First-principles data

Task: estimate the PBE+D3(BJ) result for vanadyl arsenate (VAsO5) in #2 ((001) in-plane biaxial strain of +2%) (remark: doubtful).
Answer: direction-averaged hole mass mh (harmonic mean) 7.228 m_0